First-principles data

Within PET-OMat-S (machine-learned potential), neutral interstitial C (C_{i}) in Ca3Cu4 in R-3, rhombohedral (supercell of 28 atoms, under copper-rich conditions) is found to have a formation energy E_f of 1.2 eV.